{"formula": "ZnWO4", "sg": "No. 13", "case": "-1.2% uniaxial strain along [001]", "xc": "evGW0@r2SCAN", "calculated min. direct gap [eV]": 4.976}
{"formula": "Cs2SrMg2S4", "sg": "No. 12", "xc": "HSE06 hybrid DFT", "calculated min. direct gap [eV]": 3.753}
{"formula": "Ca5B3O9F", "sg": "No. 8", "case": "at 2 GPa", "xc": "HSE06 hybrid DFT", "calculated min. direct gap [eV]": 6.170}
{"formula": "Li5TlO4", "sg": "No. 10", "xc": "DD-r2SCANH", "calculated min. direct gap [eV]": 4.569}
{"formula": "ZnGaAlSeTe3", "sg": "No. 1", "case": "on the lattice of ZnInAlSeTe3", "xc": "HSE06 hybrid DFT", "calculated min. direct gap [eV]": 2.181}
{"formula": "MgCd3STe3", "sg": "Amm2", "xc": "PBEsol0", "calculated min. direct gap [eV]": 2.033}
{"formula": "In6As5Sb", "sg": "P3m1", "xc": "M06-2X", "calculated min. direct gap [eV]": 2.308}
{"formula": "Zn4SeS2Te", "sg": "No. 82", "xc": "HSE06 hybrid DFT", "calculated min. direct gap [eV]": 2.557}
{"formula": "Ba2SrPbS4", "sg": "No. 10", "case": "on the lattice of Ba2SrPbSe4", "xc": "HSE06 hybrid DFT", "calculated min. direct gap [eV]": 3.170}
{"formula": "Ge5S3Se2", "sg": "No. 12", "xc": "HSE06 hybrid DFT", "calculated min. direct gap [eV]": 0.165}
{"formula": "Rb2CaZnF6", "sg": "Fm-3m", "xc": "HSE06 hybrid DFT", "calculated min. direct gap [eV]": 8.292}
{"formula": "SnSb2Te4", "sg": "No. 166", "case": "-2.4% biaxial strain in the (0001) plane", "xc": "HSE06 hybrid DFT", "calculated min. direct gap [eV]": 0.612}
{"formula": "FrAu2CuTe2", "sg": "No. 12", "xc": "r2SCAN+D3(BJ)", "calculated min. direct gap [eV]": 1.202}
{"formula": "pyrochlore Lu2Ti2O7", "sg": "No. 227", "case": "at 6 GPa", "xc": "optB88-vdW", "calculated min. direct gap [eV]": 2.649}
{"formula": "Ga5As4Sb", "sg": "No. 119", "xc": "HSE06 hybrid DFT", "calculated min. direct gap [eV]": 0.903}
{"formula": "Al2S2Se", "sg": "No. 44", "xc": "r2SCAN+D3(BJ)", "calculated min. direct gap [eV]": 1.655}